Calculated properties

Ag4O4STe in P213
functional: HSE06 with spin–orbit coupling
intrinsic electrical conductivity divided by the relaxation time at 900 K: 0.00026 ×10¹⁸ per Ω m s

C2H6Ag2N12 in C2/c
functional: HSE06 with spin–orbit coupling
remark: The electrons are so heavy that they may hop rather than move in bands, which the calculation assumes
intrinsic electrical conductivity divided by the relaxation time at 900 K: 0.00021 ×10¹⁸ per Ω m s

γ′-GaSe in R-3m
functional: r2SCAN with spin–orbit coupling
intrinsic electrical conductivity divided by the relaxation time at 600 K: 1.2e-05 ×10¹⁸ per Ω m s

alpha-GeSe
functional: HSE06 with spin–orbit coupling
a-axis electrical conductivity per relaxation time σ/τ of the undoped material at 600 K: 4.9e-05 ×10¹⁸ per Ω m s
σb/τ (undoped, 600 K): 1.4e-05 ×10¹⁸ per Ω m s
undoped electrical conductivity over relaxation time along the c axis at 600 K: 2e-05 ×10¹⁸ per Ω m s

La3CuSiS7 in P63
functional: r2SCAN with spin–orbit coupling
a-axis electrical conductivity per relaxation time σ/τ of the undoped material at 900 K: 2.4e-05 ×10¹⁸ per Ω m s
undoped electrical conductivity over relaxation time along the c axis at 900 K: 5.9e-05 ×10¹⁸ per Ω m s

HfTe5 in Cmcm
functional: r2SCAN with spin–orbit coupling
remark: The undoped crystal's own electrons and holes change the coefficient by 10 μV/K or more up to 10¹⁹ per cm³ at 300 K, up to 10²⁰ at 600 K and up to 10²⁰ at 900 K, and the second set's often at heavier doping and lower temperature too. Those values, of which some even have their sign reversed, hang on the overlap, and on giving electrons and holes the same relaxation time. r2SCAN can close a real gap. HSE06 gives these bands a gap of 0.06 eV
intrinsic electrical conductivity divided by the relaxation time at 600 K: 11 ×10¹⁸ per Ω m s
intrinsic electrical conductivity divided by the relaxation time at 900 K: 23 ×10¹⁸ per Ω m s

orthorhombic Sr2Si in Pnma
functional: r2SCAN with spin–orbit coupling
remark: The undoped crystal's own electrons and holes change the coefficient by 10 μV/K or more up to 10¹⁸ per cm³ at 600 K and up to 10¹⁹ at 900 K, and the second set's often at heavier doping and lower temperature too. Those values, of which some even have their sign reversed, hang on the gap, and on giving electrons and holes the same relaxation time. r2SCAN usually makes a gap too narrow
undoped electrical conductivity over relaxation time along the c axis at room temperature: 4.4e-06 ×10¹⁸ per Ω m s

CdP2 in Pna21
functional: HSE06 with spin–orbit coupling
intrinsic electrical conductivity divided by the relaxation time at 900 K: 2.2e-05 ×10¹⁸ per Ω m s

SrGaAlTe4 in P4/nbm
functional: HSE06 with spin–orbit coupling
a-axis electrical conductivity per relaxation time σ/τ of the undoped material at 600 K: 7.9e-06 ×10¹⁸ per Ω m s
undoped electrical conductivity over relaxation time along the c axis at 600 K: 1.2e-05 ×10¹⁸ per Ω m s

Ba3OSi in Imma
functional: HSE06 with spin–orbit coupling
intrinsic electrical conductivity divided by the relaxation time at room temperature: 0.0013 ×10¹⁸ per Ω m s
intrinsic electrical conductivity divided by the relaxation time at 600 K: 0.11 ×10¹⁸ per Ω m s
intrinsic electrical conductivity divided by the relaxation time at 900 K: 0.65 ×10¹⁸ per Ω m s

Ba8Bi4F2O in I4/mmm
functional: r2SCAN with spin–orbit coupling
remark: The undoped crystal's own electrons and holes change the coefficient by 10 μV/K or more up to 10¹⁹ per cm³ at 300 K, up to 10¹⁹ at 600 K and up to 10²⁰ at 900 K, and the second set's often at heavier doping and lower temperature too. Those values hang on the gap, and on giving electrons and holes the same relaxation time. r2SCAN usually makes a gap too narrow. HSE06 gives these bands a gap of 0.38 eV
undoped electrical conductivity over relaxation time along the c axis at room temperature: 0.038 ×10¹⁸ per Ω m s
undoped electrical conductivity over relaxation time along the c axis at 600 K: 0.055 ×10¹⁸ per Ω m s
undoped electrical conductivity over relaxation time along the c axis at 900 K: 0.061 ×10¹⁸ per Ω m s

Ca4N2S in Cmcm
functional: HSE06 with spin–orbit coupling
intrinsic electrical conductivity divided by the relaxation time at 900 K: 4.7e-05 ×10¹⁸ per Ω m s

MoS6W2 in P3m1
functional: HSE06 with spin–orbit coupling
a-axis electrical conductivity per relaxation time σ/τ of the undoped material at 600 K: 1.4e-05 ×10¹⁸ per Ω m s
undoped electrical conductivity over relaxation time along the c axis at 600 K: 1.3e-06 ×10¹⁸ per Ω m s
undoped electrical conductivity over relaxation time along the c axis at 900 K: 0.00018 ×10¹⁸ per Ω m s

LaCuOTe in P4/nmm
functional: HSE06 with spin–orbit coupling
a-axis electrical conductivity per relaxation time σ/τ of the undoped material at 900 K: 2.7e-05 ×10¹⁸ per Ω m s
undoped electrical conductivity over relaxation time along the c axis at 900 K: 1e-05 ×10¹⁸ per Ω m s

As4Cd2SiSn in I-42m
functional: HSE06 with spin–orbit coupling
intrinsic electrical conductivity divided by the relaxation time at room temperature: 0.11 ×10¹⁸ per Ω m s
intrinsic electrical conductivity divided by the relaxation time at 600 K: 0.67 ×10¹⁸ per Ω m s
intrinsic electrical conductivity divided by the relaxation time at 900 K: 1.9 ×10¹⁸ per Ω m s

Al2BaTe4 in P4/nbm
functional: HSE06 with spin–orbit coupling
intrinsic electrical conductivity divided by the relaxation time at 900 K: 1.8e-05 ×10¹⁸ per Ω m s

ZnGeAsP in R3m
functional: HSE06 with spin–orbit coupling
intrinsic electrical conductivity divided by the relaxation time at room temperature: 0.66 ×10¹⁸ per Ω m s
intrinsic electrical conductivity divided by the relaxation time at 600 K: 2.0 ×10¹⁸ per Ω m s
intrinsic electrical conductivity divided by the relaxation time at 900 K: 4.2 ×10¹⁸ per Ω m s

AlCuHfS4 in Imma
functional: HSE06 with spin–orbit coupling
a-axis electrical conductivity per relaxation time σ/τ of the undoped material at 600 K: 0.00018 ×10¹⁸ per Ω m s
a-axis electrical conductivity per relaxation time σ/τ of the undoped material at 900 K: 0.012 ×10¹⁸ per Ω m s
σb/τ (undoped, 600 K): 0.00011 ×10¹⁸ per Ω m s
σb/τ (undoped, 900 K): 0.0077 ×10¹⁸ per Ω m s
undoped electrical conductivity over relaxation time along the c axis at 600 K: 8.7e-05 ×10¹⁸ per Ω m s
undoped electrical conductivity over relaxation time along the c axis at 900 K: 0.0054 ×10¹⁸ per Ω m s

Zn3InAlO6 in R3m
functional: r2SCAN with spin–orbit coupling
intrinsic electrical conductivity divided by the relaxation time at 900 K: 7.4e-05 ×10¹⁸ per Ω m s

Cu2CdSiSe2S2 in Fmm2
functional: HSE06 with spin–orbit coupling
a-axis electrical conductivity per relaxation time σ/τ of the undoped material at 900 K: 7.3e-05 ×10¹⁸ per Ω m s
σb/τ (undoped, 900 K): 6e-05 ×10¹⁸ per Ω m s
undoped electrical conductivity over relaxation time along the c axis at 900 K: 5.8e-05 ×10¹⁸ per Ω m s

AgBaS3Y in Cmcm
functional: r2SCAN with spin–orbit coupling
a-axis electrical conductivity per relaxation time σ/τ of the undoped material at 900 K: 3.7e-05 ×10¹⁸ per Ω m s
σb/τ (undoped, 900 K): 1.7e-05 ×10¹⁸ per Ω m s
undoped electrical conductivity over relaxation time along the c axis at 900 K: 1.8e-05 ×10¹⁸ per Ω m s

ordered PtSe0.25S0.75 in P-4m2
functional: HSE06 with spin–orbit coupling
intrinsic electrical conductivity divided by the relaxation time at 600 K: 7.3e-06 ×10¹⁸ per Ω m s

AsS2 in P21
functional: HSE06 with spin–orbit coupling
intrinsic electrical conductivity divided by the relaxation time at 900 K: 1.9e-05 ×10¹⁸ per Ω m s

Zn2Ga2O5 in R3m
functional: r2SCAN with spin–orbit coupling
intrinsic electrical conductivity divided by the relaxation time at 900 K: 0.00029 ×10¹⁸ per Ω m s